DFT results

pair of neutral Tc and Ba atoms in vacuum, zero of energy at infinitely separated atoms, lowest electronic state obtained by scalar-relativistic r²SCAN (remark: not checked against measurements) → interaction energy at a separation of 0.8 Å 655.1 eV, interaction energy at a separation of 0.9 Å 415.5 eV, interaction energy at a separation of 1 Å 266.1 eV
pair of neutral B and Pt atoms in vacuum, head-on impact, CM-frame energies, lowest electronic state obtained by scalar-relativistic CCSD(T) (remark: not checked against measurements) → classical turning point at 300 eV 0.626 angstrom, classical turning point at 1000 eV 0.4234 angstrom, classical turning point at 3000 eV 0.2774 angstrom
electron-impact ion-pair formation from gas-phase MoO2(OH) giving MoO(OH)⁺ and O⁻ by PBE0-D3(BJ)//ωB97X-D3(BJ) (remark: not checked against measurements) → thermochemical threshold at 0 K 12.71 eV
unimolecular decomposition of WO2Cl2(g) to WOCl2(g) and O(g) by r²SCAN-D4//ωB97X-D3(BJ) (remark: not checked against measurements; a ground state's spin is unsure) → dissociation energy at 0 K 7.33 eV
Si (elemental silicon), Au interstitial defect, net magnetization 0 μB (q = +1), 1 μB (q = 0) by DD-r²SCAN (remark: one charge is never the lowest (negative U); other motions may carry the capture; one vibration describes it poorly; from an extrapolated curve; such barriers missed their lab check, and real ones can be far lower) → hole capture barrier from Marcus theory (initial charge state 0) 0.90 eV
α-cristobalite SiO2(101) with 4.9 single silanols per nm², C atom (in C6H19HfInN3O2; bonded to 3 H and N; 1.3 Å above the adsorbate-free surface's top heavy atom) of the adsorbed product of the step In-O-H* + Hf(NMe2)4 → In-O-Hf(NMe2)3* + HNMe2 (earlier: InMe3 binds at O-H and loses Me as CH4, then H2O replaces the grafted group's Me with OH, releasing CH4 (twice)), coverage 0.61 per nm² by r²SCAN on r²SCAN+rVV10 geometries (remark: the product may have lower forms) → net Bader charge of the carbon atom in the ground state 0.38 e, net Bader charge of the core-ionized carbon atom, core-hole charge included -0.74 e, ΔN_Bader of the adsorbate (core-hole state minus ground state, overestimates charge transfer) 0.06
monoclinic hafnium dioxide (P21/c, No. 14), Mg-for-Hf substitution, net magnetization 1 μB (q = -1), 0 μB (q = -2) by HISS (remark: one charge is never the lowest (negative U)) → mass-weighted displacement ΔQ between charge states -1 and -2 3.26 amu^½ Å, max. atomic displacement, -1/-2 0.17 angstrom
second transition state (TS2) for breaking the Si-N bond of the Si3N4 model cluster Si(OH)3-NHSiF3 with HF2⁻(aq), 3 further explicit waters, etchant at 1 mol/L, associative path; at this point: 2 H transfers by ωB97M-V/SMD//B3LYP-D4 → WBI(Si–N_leaving) 0.70, IAO atomic charge at the Si centre 1.89 e, IAO charge q(N) of the leaving atom -1.23 e
oxygen vacancy (V_O) close to the interface between amorphous Al2O3 and amorphous InGa3Zn2O8, 1.3 Å into the amorphous Al2O3 from interface 2, total charge +2, reaction: H in the O vacancy + H on a nearby anion → the vacancy + H2 by r²SCAN + transition-state theory with a kT/h prefactor (remark: one path at one site in one model; not checked against measurements) → log10 of the ZPE-corrected reverse rate constant in s⁻¹ at 125 °C 7.5, log10 of the ZPE-corrected reverse rate constant in s⁻¹ at 400 °C 9.9
a-MoO3 with 4.1 OH/nm² (Mo native oxide model), tricarbonyl(trimethylenemethane)ruthenium adsorbed on a full inhibitor layer of acetic acid (bound by AcOH + OH* → C2H3O2* + H2O; 4.1 per nm²), supercell area of 1.46 nm² by optB88-vdW//r²SCAN+rVV10 (remark: not checked against measurements; a structure isn't fully relaxed; one patch of a glass that a learned potential made; the reference layer relaxed to a lower form) → molecular ΔE_ads (negative for binding) -0.75 eV
monoclinic Ga2O3 (gallia) (C2/m, No. 12), β-Ga2O3-type structure, b < c < a, β = 104°, equibiaxial tensile strain in the (010) plane, relaxed along the plane normal by RPBE (remark: past the first instability in r2SCAN) → true stress averaged over the two in-plane directions at ε_biax = 7% 15.6 GPa, true stress averaged over the two in-plane directions at ε_biax = 8% 15.9 GPa, true stress averaged over the two in-plane directions at ε_biax = 8.5% 15.9 GPa, true stress averaged over the two in-plane directions at ε_biax = 9% 15.9 GPa, true stress averaged over the two in-plane directions at ε_biax = 9.5% 15.8 GPa
aqueous oxidation of the Si-Si bond of Si(OH)3-SiH2BH3⁻ (a cluster model of boron-doped silicon) by H2O2, microsolvated by 3 additional H2O, c(etchant) = 1 mol/L, oxidation in multiple steps by LC-ωPBE-D3(BJ)/SMD//B3LYP-D4 (remark: this method missed its lab check) → reactant-complex free energy at 25 °C, referenced to the free reactants 25.0 kJ mol⁻¹, ΔG(separated reactants → TS1) for Si-O formation with 2 H transfers at 25 °C 98.7 kJ mol⁻¹, Gibbs free energy change for forming the intermediate adduct from the separated reactants at 25 °C 99.8 kJ mol⁻¹, ΔG(isolated reactants → TS2) at 25 °C (Si-O formation, Si-Si and O-O cleavage and 2 H transfers in TS2) 142.8 kJ mol⁻¹, Gibbs free energy of the product complex relative to the separated reactants at 25 °C -522.3 kJ mol⁻¹
GeCl2(OAc)⁻ formation by electron attachment to gas-phase GeCl3(OAc) with loss of a neutral chlorine atom by B2GP-PLYP-D3(BJ)//ωB97X-D3(BJ) (remark: not checked against measurements) → thermochemical threshold at 0 K 0.07 eV
the gas-phase dissociative ionization e⁻ + AlMe2Ph → AlMePh⁺ + CH3 + 2 e⁻ by PBE0-D3(BJ)//ωB97X-D3(BJ) (remark: not checked against measurements) → thermochemical threshold at 0 K 9.53 eV
solid Co(C5Me5)2, molecular crystal, space group Cmce, 2 formula units per primitive cell by rev-vdW-DF2 (remark: the crystal has an imaginary mode) → calculated density 1.282 g/cm³, min(a, b, c) 9.950 angstrom, second largest of the lattice parameters a, b and c 11.382 angstrom, largest lattice constant 15.068 angstrom
InGaZnO4 in the amorphous phase, O atom (bonded to 1 In, 1 Ga and 2 Zn; to 1 In, 1 Ga and 1 Zn without the defect; 3.44 Å from the defect) at an O vacancy (charge 0; the missing O was bonded to 3 In and 1 Zn; nearest metals Zn at 1.6 Å, In at 2.0 Å, In at 2.3 Å, In at 2.5 Å and Zn at 3.0 Å) by LAK on r²SCAN geometries (remark: such values missed their lab check; a learned potential made the glass) → oxygen-17 quadrupolar coupling C_Q 3.04 MHz